First-principles data

PbTiO3(001) thin-film capacitor (polar tetragonal P4mm phase) with VN(001) electrodes at zero bias (short circuit), 17 cation planes thick, ending in TiO2, rock-salt VN strained to fit the film, abrupt single-domain model
functional: spin-polarized r²SCAN+rVV10 on geometries relaxed without spin
remark: the same calculation in r2SCAN+rVV10 missed its lab check; the electrode is strained by up to 5.3%; sensitive to the k-mesh; carriers spilled into the film in r2SCAN+rVV10, so barriers and fields reflect a pinned band edge, not the interface; includes any change in the interface's bonding
ferroelectric modulation of the electron barrier height (polarisation away from minus towards the electrode): 0.66 eV

O-site N dopant in amorphous InGaZnO (In/Ga/Zn = 5/1/3), charge state q = 0, N with one Ga neighbor at 1.90 Å and Zn neighbors at 1.91 and 1.93 Å
functional: r2SCAN
remark: a learned potential made the glass
atoms-in-molecules (AIM) charge on that nitrogen atom: -1.17 e

GeSi3 [P-4m2], interstitial Ta, an ordered alloy
functional: r²SCAN with HSE06 band edges
remark: a lower state may be missing; this method missed its lab check on levels
zero-phonon energy for hole capture at a centre of charge 0: 0.51 eV
relaxation energy for hole capture in charge state 0: 0.09 eV
emission linewidth at room temperature for hole capture by the 0 charge state: 0.16 eV

melt-quenched amorphous InGaZnO4 (quench rate 3 K/ps), O atom (bonded to 3 In; 2.91 Å from the defect) at interstitial H (charge -1; as H on metal; nearest metals In at 1.8 Å, Ga at 1.9 Å, Ga at 2.5 Å, Ga at 2.8 Å and In at 3.8 Å)
functional: HSE06 on r²SCAN geometries
remark: such values missed their lab check; a learned potential made the glass; usually not the lowest form at this charge; includes a lasting rearrangement of the glass; the sign means little, as η is near 1
¹⁷O quadrupolar coupling constant C_Q: 4.48 MHz

all-amorphous HfO2-on-InGaZnO4 stack, O vacancy with added F (charge +1; 0.8 Å into the amorphous InGaZnO4 from the interface; nearest its centre are F at 0.0 Å, Zn at 2.0 Å and Ga at 2.1 Å) in a stack
functional: PBEsol on HSE06 geometries
remark: atoms' shifts narrowly missed their lab check; one small model of the interface; includes a wider rearrangement of the stack; atoms move off their sites
defect-induced O 1s core-level binding energy shift (initial-state approximation, single atom at 3.8 Å from the defect centre, lower-valued of 2 groups there): -0.25 eV
initial-state O 1s BE shift due to the defect for the atom with the higher of 2 distinct values 3.8 Å from its center: 0.41 eV
change in initial-state In 3d binding energy caused by the defect at one atom 3.9 Å from its centre: 0.37 eV
change in initial-state Zn 2p binding energy caused by the defect at one atom 4.0 Å from its centre: 0.35 eV

α-quartz SiO2, complex of Ge on the Si site and Al on the Si site (GeSi–AlSi), charge -1, atom: O with 1 Ge at 1.70 Å and 1 Al at 1.74 Å, 1.7 Å from the defect
functional: PBEsol ΔSCF on r²SCAN geometries
remark: such values missed their lab check
O 1s binding energy shift with respect to the pristine bulk: -2.24 eV

second intermediate in the aqueous cleavage of the Si-O bond of Si(OH)F2-OSiH3 (a cluster model of SiO2) by HF2⁻ with NH4⁺, 3 further explicit waters, etchant at 1 mol/L, its parts already together, associative path; at this point: adduct
functional: ωB97M-V/SMD//B3LYP-D4
Si-O WBO (bond to leaving group): 0.55
IAO-derived charge of the silicon center: 1.97 e
IAO partial charge of the leaving oxygen atom: -1.02 e

β-Si3N4, H on the N site (HN), isotropic average, 1 × 10²⁰ cm⁻³ defects of charge +2 at the N(2c) site on the C_3 axis, excluding scattering by free carriers
functional: HSE06 (partly with r²SCAN force constants) + T-matrix and Boltzmann transport
remark: the same calculation in r2SCAN missed its lab check on dopants that give free carriers; the defect's scattering is probably a little low; this method makes the pure crystal's conductivity far too high; rough, as a distortion around the defect is nearly unstable
κ_L at 200 K: 135 W/(m·K)
κ_L at 400 K: 73.3 W/(m·K)
κ_L at 600 K: 51.9 W/(m·K)

layered hexagonal (held flat) GaN with Lu on 8.33% of the cation sites, clamped to the wurtzite phase's (0001) plane at -3% biaxial strain, one quasi-random Ga44Lu4N48 cell
functional: PBEsol
remark: not checked against measurements
a-axis lattice constant: 3.129 Å
c lattice parameter: 5.906 Å

clean alpha-Al2O3 (0001), ordered monolayer of the amine C6H7N (R-NH2 → RNH2*, R = phenyl)
functional: optB88-vdW on rev-vdW-DF2 geometries
remark: not checked against measurements; a small difference, which magnifies errors
reaction energy ΔE_r per molecule inserted into the monolayer (from 2.56 to 3.41 molecules/nm², negative if downhill): -2.0 eV
reaction energy ΔE_r per molecule inserted into the monolayer (from 3.41 to 5.11 molecules/nm², negative if downhill): -0.9 eV

borophosphosilicate glass with a 3:2:14 molar ratio of boron to phosphorus to silicon (model composition Si28B6P4O75), one Cl2 molecule, at the bottleneck in one glass model, encircled by 11 Si, 2 B, 1 P and 14 O atoms, centred 1.82 Å from the closest atom of the undistorted host, tightest contact 2.68 Å from guest Cl to host O
functional: transition-state theory on r²SCAN+rVV10
remark: not checked against measurements; the glass is a bond-switching model; uncertain by an order of magnitude or more; a real film may be far more permeable
log10 P at 200 °C for that cell (dilute-gas permeability P in mol/(m·s·Pa)): -27.2
log10 P at 400 °C for that cell (dilute-gas permeability P in mol/(m·s·Pa)): -23.7
log10 P at 900 °C for that cell (dilute-gas permeability P in mol/(m·s·Pa)): -20.1

cubic AlSb [F-43m], interstitial H atom (H_i)
functional: DD-RSH-CAM
remark: this method missed its lab check
highest thermodynamically stable charge state: 1 e
lower limit of the stable charge states: -1 e